Q: What does r²SCAN give for As-site N at a perfect 60° dislocation with As core in gallium monoarsenide (F-43m) (Burgers vector 1/2⟨110⟩, line along ⟨110⟩, glide plane (111), core structure: glide set, with a 5/7 ring and a single period, one defect per 16.0 Å of line)?
A: The distance between nitrogen and its closest atom in the bulk, charge 0 is 2.07 Å, the Löwdin charge of N in the bulk, charge state 0 is -0.71 e and the relaxation volume Ω_rel in the bulk for charge state 0 is -29.3 Å3.

Q: What does r²SCAN give for interstitial N at the core of the basal 90° Shockley partial dislocation with C core atoms in carborundum (P63mc) (4H polytype, Burgers vector 1/3⟨1-100⟩, line along ⟨11-20⟩, glide plane (0001), core structure: glide set, with the single-period reconstruction, one defect per 12.3 Å of line)?
A: The nearest-neighbor distance of N at the dislocation core, charge state +1 is 1.71 Å, the Loewdin partial charge of the nitrogen atom at the dislocation core, for overall defect charge +1 is -0.99 e, the lowest-energy site to core center distance (q = +1) is 1.4 Å and the percentage excess in Voronoi volume, in the pristine core, at its preferred site in charge state +1 is -1.8 %.